DFT results

| Compound | Symmetry | System | Theory | DOS near E_F (about ±0.2 eV) [states/eV per atom] |
|---|---|---|---|---|
| monoclinic ordered Ta0.5Nb0.5Co | No. 11 | - | DFT-r2SCAN | 0.515 |
| CaPtZn3 | - | (110) film, about 10 Å thick ({112} on the underlying tetragonal axes), with La for the outermost Ca | DFT-r2SCAN | 0.465 |